When Zr5AgIn3 [P63/mcm] (r2SCAN structure) is calculated with HSE06 + Boltzmann transport with a constant mean free path (remark: the same calculation in r2SCAN missed its lab check; so anisotropic that a polycrystal's value can lie far from the mean), the apparent carrier density from the size of the mean Hall coefficient at 295 K is 4.45 ×10²² cm⁻³ and the Hall mobility at 295 K per nm of mean free path is 0.742 cm²/(V s). We ran PBEsol + Boltzmann transport with a constant mean free path on NaSnS2 [R-3m] (r2SCAN structure) (remark: the same calculation in r2SCAN missed its lab check; the lattice has imaginary phonons at 295 K in one or more functionals; so anisotropic that a polycrystal's value can lie far from the mean) and found that its apparent carrier density from the size of the mean Hall coefficient at 295 K is 5.01 ×10²² cm⁻³ and its Hall mobility at 295 K per nm of mean free path is 0.622 cm²/(V s). We ran HSE06 + Boltzmann transport with a constant mean free path on NbPSe [Immm, no. 71] (r2SCAN structure, axes a < b < c) (remark: the same calculation in r2SCAN missed its lab check; so anisotropic that a polycrystal's value can lie far from the mean) and found that its apparent carrier density from the size of the mean Hall coefficient at 295 K is 1.12 ×10²² cm⁻³ and its Hall mobility at 295 K per nm of mean free path is 1.85 cm²/(V s). We ran HSE06 + Boltzmann transport with a constant mean free path on Ni2NbAl [Fm-3m] (r2SCAN structure) (remark: the same calculation in r2SCAN missed its lab check; the lattice has imaginary phonons at 295 K in one or more functionals) and found that its apparent carrier density from the size of the mean Hall coefficient at 295 K is 1.81 ×10²² cm⁻³ and its Hall mobility at 295 K per nm of mean free path is 2.51 cm²/(V s). When SnCaLi [P-6m2, no. 187] (r2SCAN structure) is calculated with r2SCAN + Boltzmann transport with a constant mean free path (remark: this method missed its lab check), the apparent carrier density from the size of the mean Hall coefficient at 295 K is 0.414 ×10²² cm⁻³ and the Hall mobility at 295 K per nm of mean free path is 4.29 cm²/(V s). We ran PBEsol + Boltzmann transport with a constant mean free path on Ga3Zr2 [Fdd2, no. 43] (r2SCAN structure, axes c < a < b) (remark: the same calculation in r2SCAN missed its lab check) and found that its apparent carrier density from the size of the mean Hall coefficient at 295 K is 1.33 ×10²² cm⁻³ and its Hall mobility at 295 K per nm of mean free path is 2.41 cm²/(V s). We ran r2SCAN + spin-orbit coupling + Boltzmann transport with a constant mean free path on AlB2-type TaB2 [P6/mmm] (r2SCAN structure) (remark: the same calculation in r2SCAN missed its lab check) and found that its apparent carrier density from the size of the mean Hall coefficient at 295 K is 5.30 ×10²² cm⁻³ and its Hall mobility at 295 K per nm of mean free path is 1.98 cm²/(V s). We ran HSE06 + Boltzmann transport with a constant mean free path on ZnHf2 [I4/mmm, no. 139] (r2SCAN structure) (remark: the same calculation in r2SCAN missed its lab check) and found that its apparent carrier density from the size of the mean Hall coefficient at 295 K is 2.81 ×10²² cm⁻³ and its Hall mobility at 295 K per nm of mean free path is 1.69 cm²/(V s). We ran r2SCAN + spin-orbit coupling + Boltzmann transport with a constant mean free path on CoZr6As2 [P-62m, no. 189] (r2SCAN structure) (remark: the same calculation in r2SCAN missed its lab check; so anisotropic that a polycrystal's value can lie far from the mean) and found that its apparent carrier density from the size of the mean Hall coefficient at 295 K is 2.39 ×10²² cm⁻³ and its Hall mobility at 295 K per nm of mean free path is 1.68 cm²/(V s). When low-temperature Ir2LaSi2 (r2SCAN structure) is calculated with r2SCAN + Boltzmann transport with a constant mean free path (remark: this method missed its lab check; so anisotropic that a polycrystal's value can lie far from the mean), the apparent carrier density from the size of the mean Hall coefficient at 295 K is 2.12 ×10²² cm⁻³ and the Hall mobility at 295 K per nm of mean free path is 1.57 cm²/(V s). When C49 HfSi2 (r2SCAN structure, axes c < a < b) is calculated with LAK + Boltzmann transport with a constant mean free path (remark: the same calculation in r2SCAN missed its lab check; so anisotropic that a polycrystal's value can lie far from the mean), the apparent carrier density from the size of the mean Hall coefficient at 295 K is 0.391 ×10²² cm⁻³ and the Hall mobility at 295 K per nm of mean free path is 7.38 cm²/(V s). We ran HSE06 + Boltzmann transport with a constant mean free path on ZnLi2Si [P6_3/mmc, no. 194] (r2SCAN structure) (remark: the same calculation in r2SCAN missed its lab check; so anisotropic that a polycrystal's value can lie far from the mean) and found that its apparent carrier density from the size of the mean Hall coefficient at 295 K is 0.956 ×10²² cm⁻³ and its Hall mobility at 295 K per nm of mean free path is 1.34 cm²/(V s). We ran LAK + Boltzmann transport with a constant mean free path on orthorhombic Cu2GeSe3 (r2SCAN structure, axes a < c < b) (remark: the same calculation in r2SCAN missed its lab check; its Fermi surface is small, so slight doping could change this greatly; it has a gap, or nearly one, in some functional, so may be no metal; so anisotropic that a polycrystal's value can lie far from the mean) and found that its apparent carrier density from the size of the mean Hall coefficient at 295 K is 0.0869 ×10²² cm⁻³ and its Hall mobility at 295 K per nm of mean free path is 4.22 cm²/(V s). When AgBiO3 [R-3] (r2SCAN structure) is calculated with HSE06 + Boltzmann transport with a constant mean free path (remark: the same calculation in r2SCAN missed its lab check; its Fermi surface is small, so slight doping could change this greatly; this method found a gap on its coarse mesh, which may be false), the apparent carrier density from the size of the mean Hall coefficient at 295 K is 0.00262 ×10²² cm⁻³ and the Hall mobility at 295 K per nm of mean free path is 13.7 cm²/(V s). We ran HSE06 + Boltzmann transport with a constant mean free path on rock-salt SnSb [Fm-3m, no. 225] (r2SCAN structure) (remark: the same calculation in r2SCAN missed its lab check; without dispersion, so weakly bound layers or chains may lie too far apart) and found that its apparent carrier density from the size of the mean Hall coefficient at 295 K is 4.72 ×10²² cm⁻³ and its Hall mobility at 295 K per nm of mean free path is 1.33 cm²/(V s). When TaSe3 [P2_1/m, no. 11] (r2SCAN structure, axes b < a < c) is calculated with HSE06 + Boltzmann transport with a constant mean free path (remark: the same calculation in r2SCAN missed its lab check; without dispersion, so weakly bound layers or chains may lie too far apart; its Fermi surface is small, so slight doping could change this greatly; the mean Hall coefficient's sign depends on the scattering that is assumed; so anisotropic that a polycrystal's value can lie far from the mean), the apparent carrier density from the size of the mean Hall coefficient at 295 K is 0.0273 ×10²² cm⁻³ and the Hall mobility at 295 K per nm of mean free path is 3.16 cm²/(V s).